Simulation summary

| Formula | Symmetry | Method | Result |
|---|---|---|---|
| FeLaN3 | C2/m | r2SCAN | ∂E_g/∂p -5.8 meV/GPa; theoretical band gap volume deformation potential 0.47 eV; theoretical V(∂E_g^dir/∂V) 0.70 eV; d ln μ/d ln V of the magnetic moment μ 1.14; inverse volume compressibility 82.2 GPa |
| C32H36N2 | P-1 | r²SCAN+rVV10 | ∂E_g/∂p -68.8 meV/GPa; theoretical band gap volume deformation potential 0.74 eV; theoretical V(∂E_g^dir/∂V) 0.02 eV; inverse volume compressibility 10.8 GPa |
| BiGdNi | F-43m | r2SCAN | ∂E_g/∂p 3.9 meV/GPa; theoretical band gap volume deformation potential -0.33 eV; theoretical V(∂E_g^dir/∂V) -7.16 eV; d ln μ/d ln V of the magnetic moment μ 0.07; inverse volume compressibility 85.4 GPa |
| FSSr | Cmce | r2SCAN | ∂E_g/∂p -3.7 meV/GPa; theoretical band gap volume deformation potential 0.23 eV; theoretical V(∂E_g^dir/∂V) -0.64 eV; inverse volume compressibility 60.7 GPa |